- C4H7LiO2 (space group P2_1/c): r2SCAN+rVV10 hole mass (along b) 20 m_e, hole mass (at 4° from c) 21 m_e